DFT results

Sn2GeSi (space group I-42d, no. 122) by r²SCAN => mean Bader charge (Sn) 0.32 e, mean Bader charge (Ge) -0.37 e, mean Bader charge (Si) -0.27 e
Ca2PdSi2 (calcium palladium silicide) (space group C2/m, no. 12) by r²SCAN => mean Bader charge (Ca) 1.36 e, mean Bader charge (Pd) -1.01 e, mean Bader charge (Si) -0.85 e
Y2Pt4InAl3 (space group P-4m2) by r²SCAN => mean Bader charge (Y) 1.84 e, mean Bader charge (Pt) -2.34 e, mean Bader charge (In) 0.29 e, mean Bader charge (Al) 1.80 e
Sr2Pd3SnGe4 (strontium palladium tin germanide) (space group P-4m2, no. 115) by r²SCAN => mean Bader charge (Sr) 1.40 e, mean Bader charge (Pd) -0.74 e, mean Bader charge (Sn) 0.18 e, mean Bader charge (Ge) -0.19 e
Sc2ZnN (space group Cmcm) by r²SCAN => mean Bader charge (Sc) 1.59 e, mean Bader charge (Zn) -1.17 e, mean Bader charge (N) -2.00 e
NdH2I (space group R-3m, no. 166) by r²SCAN+rVV10 => mean Bader charge (Nd) 1.86 e, mean Bader charge (H) -0.63 e, mean Bader charge (I) -0.59 e
CdMgGe2O6 (space group C2/c, no. 15) by r²SCAN => mean Bader charge (Mg) 1.78 e, mean Bader charge (Cd) 1.36 e, mean Bader charge (Ge) 2.45 e, mean Bader charge (O) -1.34 e
IBr3Cl (space group P1, no. 1) by r²SCAN+rVV10 => mean Bader charge (I) 0.63 e, mean Bader charge (Br) -0.10 e, mean Bader charge (Cl) -0.32 e
NH4ScF4 (space group Pnma, no. 62) by r²SCAN+rVV10 => mean Bader charge (N) -1.17 e, mean Bader charge (H) 0.51 e, mean Bader charge (Sc) 2.26 e, mean Bader charge (F) -0.78 e
KCdPuCl6 (potassium cadmium plutonium chloride) (space group P-31c, no. 163) by r²SCAN+U => mean Bader charge (K) 0.89 e, mean Bader charge (Cd) 1.24 e, mean Bader charge (Pu) 2.08 e, mean Bader charge (Cl) -0.70 e
intermetallic MnAu8Zn2 (space group C2/m, no. 12) by r²SCAN => mean Bader charge (Mn) 1.09 e, mean Bader charge (Au) -0.31 e, mean Bader charge (Zn) 0.68 e
Sr3Ag9In2 (space group Immm) by r²SCAN => mean Bader charge (Sr) 1.40 e, mean Bader charge (Ag) -0.49 e, mean Bader charge (In) 0.08 e